r2SCAN+rVV10 run on free-standing (100) slab of antipolar orthorhombic (Pbca) Hf0.5Zr0.5O2 with 6 cation layers, indexed on a 10.0 × 5.2 × 5.1 Å cell, Hf and Zr in alternate planes, at -1.5% biaxial strain, bare (remark: not checked against measurements) finished: σxx of the identically strained bulk (x ∥ 4.99 Å in-plane lattice vector, tensile > 0) = -6.38 GPa, bulk in-plane stress normal to the 4.99 Å cell axis at the film's strain (negative if compressive) = -7.01 GPa, magnitude of the in-plane shear stress along the 4.99 Å cell edge in the bulk crystal at the same strain = 0.01 GPa, surface stress component parallel to the 4.99 Å lattice vector (positive = tensile) = 1.13 N/m, surface stress component perpendicular to the 4.99 Å axis (positive in tension) = 3.33 N/m, magnitude of the surface stress fxy (x along the 4.99 Å cell edge) = 1.91 N/m